DFT results

transition-state theory on rev-vdW-DF2//r2SCAN+rVV10 predicts that the etch step (*Si)2SiCl2 + Cl(g) → (*Si)SiCl3 + *Si• (Cl• breaking the Si-Si back bond; once the site has reacted with 1 Cl2) on Si(100)-(2×1):Cl with one Cl on each dimer atom (1.18 nm^2 surface supercell) (remark: r2SCAN+rVV10 missed its lab check on barriers; includes the strain of a crowded layer; semilocal DFT tends to lower or remove radicals' barriers; the path was followed in a higher electronic state; the saddle may be that of another motion) has a log10(k/s⁻¹) from the adsorbed state at 25 °C of 10.0, a log10(k/s⁻¹) from the adsorbed state at 250 °C of 10.9 and a log10(k/s⁻¹) from the adsorbed state at 600 °C of 11.4.

transition-state theory on HSE06-D3(BJ)//r2SCAN+rVV10 with a CCSD(T) cluster correction gives the etch step (*O)SiF3 + HF(g) + HF(g) → *OH + HF(g) + SiF4(g) (HF breaking the last Si-O back bond, with a second HF as the proton's relay; once the site has reacted with 1 HF) on a-SiO₂ with 4.1 F atoms/nm² (reaction site: Si, initial bonds to F: 1.56, 1.57 and 1.57 Å, to O: 1.61 Å, bond broken: 1.61 Å, cell area: 1.45 nm²) (remark: r2SCAN+rVV10 missed its lab check on barriers; one patch of a glass that a learned potential made; one site of one small amorphous model; the surface is metastable, as it has a lower form) a log10(k/s⁻¹) for barrier crossing from the adsorbed state at 25 °C of -4.2, a log10(k/s⁻¹) for barrier crossing from the adsorbed state at 250 °C of 2.3 and a log10(k/s⁻¹) for barrier crossing from the adsorbed state at 600 °C of 5.7.

transition-state theory on r2SCAN+rVV10 predicts that the reaction PH3(g) → PH2* + H* (dissociative adsorption; PH2 goes to the Si atom and H to the Ge atom) at two bonded surface atoms (bare Si and bare Ge) on Si(110) surface with all other surface sites capped by H (periodic surface cell, 1.25 nm²) (remark: this method missed its lab check on barriers) has a log10(k/s⁻¹) from the adsorbed state at 800 °C of 9.7 and a log10(k/s⁻¹) from the adsorbed state at 1000 °C of 10.2.